First-principles data

NbMoS2Se2 [P3m1], under -0.8% of biaxial strain in the (0001) plane by GFN1-xTB (tight binding) → N(E) within ~0.4 eV of EF 0.505 states/eV per atom
TaMo4 [I4/m] by optB88-vdW → N(E) within ~0.4 eV of EF 0.522 states/eV per atom
orthorhombic NiGe [Pnma], (010) surface, 3.5 Å film by revPBE → N(E) within ~0.4 eV of EF 0.683 states/eV per atom
Mg2PtSi [P63/mmc], neutral Pt-on-Si antisite, 32-atom cell by SCAN → N(E) within ~0.4 eV of EF 0.192 states/eV per atom
δ-Al₃Ni₂, Ga incorporated on the Al sublattice (Ga_Al) (11-fold site), 1 out of 18 by LDA → N(E) within ~0.4 eV of EF 0.293 states/eV per atom
Ag [Fm-3m], neutral Ag interstitial, 27-atom cell by PBE (remark: doubtful) → N(E) within ~0.4 eV of EF 0.302 states/eV per atom
LaS (lanthanum monosulphide) [Immm, No. 71] by SCAN → N(E) within ~0.4 eV of EF 0.493 states/eV per atom
half-Heusler AuMnSn, neutral missing Sn atom (V_Sn), 24-atom supercell by r²SCAN → N(E) within ~0.4 eV of EF 0.310 states/eV per atom, largest local magnetic moment (spin contribution) 4.353 μB
Al1 As1 Ni2 [Pmn2₁, No. 31], Zn incorporated on the Al sublattice (Zn_Al), doped with 25% zinc, biaxially strained by -0.8% in the ordered crystal's own (001) plane by r²SCAN → N(E) within ~0.4 eV of EF 0.350 states/eV per atom
B8 Nb3 Zr1 [P6/mmm, No. 191] by PBE → N(E) within ~0.4 eV of EF 0.304 states/eV per atom, highest phonon frequency at q = 0 for the cell used in the calculation 786.8 cm⁻¹, mixing energy relative to ZrB₂ and NbB₂ in the P6/mmm structure 2.097 meV atom⁻¹
Ge1 Pb1 [F4̄3m, No. 216], neutral missing Pb atom (V_Pb), 32-atom supercell by vdW-DF-C09 → N(E) within ~0.4 eV of EF 0.321 states/eV per atom
RhPtO4 [Cmmm], In substituting for Rh, 1 in 4 by optB88-vdW → N(E) within ~0.4 eV of EF 0.553 states/eV per atom
Ag1 In2 Na3 [Fd3̄m, No. 227], Al incorporated on the In sublattice (Al_In), 1 out of 8 by PBEsol (remark: doubtful) → N(E) within ~0.4 eV of EF 0.337 states/eV per atom
Mo1 N2 Ti1 [Pmm2, No. 25], neutral missing Ti atom (V_Ti), 32-atom supercell by LDA → N(E) within ~0.4 eV of EF 0.274 states/eV per atom
SnSb2S2Te2 [R-3m], Ag substituting for Sn, 25% Ag by r²SCAN → N(E) within ~0.4 eV of EF 0.311 states/eV per atom
LuAu2In [Fm-3m] by PBE → N(E) within ~0.4 eV of EF 0.384 states/eV per atom